the reaction Ta(CH3)3Cl2* + AlH(CH3)2* → Ta(CH3)3Cl* + AlH(CH3)2Cl* on Al-terminated Al3Ta(110) was studied in harmonic transition-state theory on rev-vdW-DF2 (remark: this method missed its lab check on barriers; an adsorbed state has a lower form, perhaps behind a barrier; DFT didn't follow the whole path), where its common logarithm of the rate constant of the forward reaction in s⁻¹ per site, at 200 °C and unit coverages equals 6.0, its common logarithm of the rate constant of the forward reaction in s⁻¹ per site, at 300 °C and unit coverages equals 7.1 and its common logarithm of the rate constant of the forward reaction in s⁻¹ per site, at 400 °C and unit coverages equals 7.9.